Task: estimate the PBE+D3 result for the monoclinic BaSeS(010) surface (Cc, #9) (9.6 Å thick film).
Answer: ionization energy 4.35 eV

Task: estimate the PBE result for a 2D form of CdI2-type HfSe$_{2}$ (3-layer).
Answer: ionization energy 5.44 eV

Q: What does PBEsol give for the (0001) surface of beta-Si3N4 (P63/m) (4.4 Å film)?
A: The ionization energy is 5.89 eV.

Q: What does revPBE give for the trigonal GeSi$_{3}$C$_{3}$Sn(11$\bar{2}$0) surface (P3m1, #156) (6.7 Å thick film)?
A: The ionization energy is 4.35 eV.

Q: What does PBE+D3(BJ) give for the rhombohedral InCu$_{3}$O$_{2}$(0001) surface (R$\bar{3}$m, #166) (9.8 Å thick film)?
A: The ionization energy is 4.52 eV.

Q: What does PBEsol give for the orthorhombic BaZnF$_{4}$(110) surface (Cmc2$_{1}$, #36) (8.0 Å thick film)?
A: The ionization energy is 6.18 eV.

Q: What does PBEsol give for the chalcopyrite MgSiN$_{2}$(110) surface (11.4 Å thick film)?
A: The ionization energy is 5.37 eV.

Task: estimate the revPBE result for the rhombohedral Tl$_{3}$AsSe$_{3}$(11$\bar{2}$0) surface (R3m, #160) (4.9 Å thick film).
Answer: ionization energy 4.27 eV